* BaMg4Zn (Pmma): r2SCAN meta-GGA states at the Fermi level per eV per atom of its element (Ba 5d) 1.04, states at the Fermi level per eV per atom of its element (Zn 3d) 0.004
* HfTa2Sb (Cmcm): r2SCAN meta-GGA states at the Fermi level per eV per atom of its element (Hf 5d) 0.65, states at the Fermi level per eV per atom of its element (Ta 5d) 0.49, states at the Fermi level per eV per atom of its element (Sb 5s) 0.012, states at the Fermi level per eV per atom of its element (Sb 5p) 0.10
* Ag5Zn (R-3c): r2SCAN meta-GGA states at the Fermi level per eV per atom of its element (Ag 4d) 0.038, states at the Fermi level per eV per atom of its element (Zn 3d) 0.004
* La2GaSb4 (P-4m2): r2SCAN+rVV10 states at the Fermi level per eV per atom of its element (La 5d) 0.33, states at the Fermi level per eV per atom of its element (La 4f) 0.072, states at the Fermi level per eV per atom of its element (Ga 4s) 0.087, states at the Fermi level per eV per atom of its element (Ga 4p) 0.12, states at the Fermi level per eV per atom of its element (Sb 5s) 0.031, states at the Fermi level per eV per atom of its element (Sb 5p) 0.17
* Ba3Au2 (R-3m): r2SCAN+rVV10 states at the Fermi level per eV per atom of its element (Ba 5d) 0.41, states at the Fermi level per eV per atom of its element (Au 5d) 0.012
* Ta3ReRu (P4/mmm): r2SCAN meta-GGA states at the Fermi level per eV per atom of its element (Ta 5d) 0.54, states at the Fermi level per eV per atom of its element (Re 5d) 0.22, states at the Fermi level per eV per atom of its element (Ru 4d) 0.64
* SrAu3Si (P4/nmm): r2SCAN meta-GGA states at the Fermi level per eV per atom of its element (Sr 4d) 0.60, states at the Fermi level per eV per atom of its element (Au 5d) 0.067, states at the Fermi level per eV per atom of its element (Si 3p) 0.32
* Y4Cu3O4S4 (I-42m): r2SCAN meta-GGA states at the Fermi level per eV per atom of its element (Y 4d) 0.042, states at the Fermi level per eV per atom of its element (Cu 3d) 0.79, states at the Fermi level per eV per atom of its element (O 2p) 0.058, states at the Fermi level per eV per atom of its element (S 3p) 0.77
* Nb6VPt (Pm-3): r2SCAN meta-GGA states at the Fermi level per eV per atom of its element (Nb 4d) 0.90, states at the Fermi level per eV per atom of its element (V 3d) 1.21, states at the Fermi level per eV per atom of its element (Pt 5d) 0.32
* Sr2CaAu4Sn3 (P-4m2): r2SCAN meta-GGA states at the Fermi level per eV per atom of its element (Sr 4d) 0.47, states at the Fermi level per eV per atom of its element (Ca 3d) 0.38, states at the Fermi level per eV per atom of its element (Au 5d) 0.096, states at the Fermi level per eV per atom of its element (Sn 5s) 0.037, states at the Fermi level per eV per atom of its element (Sn 5p) 0.58
* GdCd3 (P6_3/mmc): r2SCAN meta-GGA states at the Fermi level per eV per atom of its element (Gd 5d) 1.05, states at the Fermi level per eV per atom of its element (Gd 4f) 0.029, states at the Fermi level per eV per atom of its element (Cd 4d) 0.010
* Sc2ZrNi4Ge2Si2 (Immm): r2SCAN meta-GGA states at the Fermi level per eV per atom of its element (Sc 3d) 0.57, states at the Fermi level per eV per atom of its element (Zr 4d) 1.15, states at the Fermi level per eV per atom of its element (Ni 3d) 0.79, states at the Fermi level per eV per atom of its element (Ge 4s) 0.014, states at the Fermi level per eV per atom of its element (Ge 4p) 0.41, states at the Fermi level per eV per atom of its element (Si 3p) 0.26